DFT results

Formula, Symmetry, System, Theory, Average outward movement of the atoms coordinating the defect site [Å], Maximum host-atom displacement Δr_max [Å]
ordered Ta0.4375Nb0.5625, "Pm-3m, no. 221", "neutral point defect V_Ta (site 3 of 3), 32 atoms/cell", r2SCAN, -0.174, 0.174